We ran r²SCAN+rVV10 on cubic N<sub>2</sub>H<sub>8</sub>PdBr<sub>6</sub> (Fm-3m, No. 225) and found that its average electron effective mass is 0.42 mₑ.

When orthorhombic MgTe (Pmmn, No. 59) is calculated with r²SCAN+rVV10, the number of electrons in occupied 5s states per Te atom is 1.9, the band center ε_5s − E<sub>VBM</sub> of occupied Te states is -9.94 eV, the number of electrons in occupied 5p states per Te atom is 5.3 and the band center ε_5p − E<sub>VBM</sub> of occupied Te states is -1.41 eV.

We ran DFT-r2SCAN on monoclinic VLiO<sub>2</sub>Cl<sub>2</sub> (P2<sub>1</sub>, No. 4) and found that its m<sub>e</sub>*[010] is 1.2 mₑ and its electron effective mass in a direction tilted 3 degrees from the a axis is 3.9 mₑ.

We ran DFT-r2SCAN on RbMgPdF6 (Imma) and found that its hole eff. mass (b direction) is 1.6 mₑ.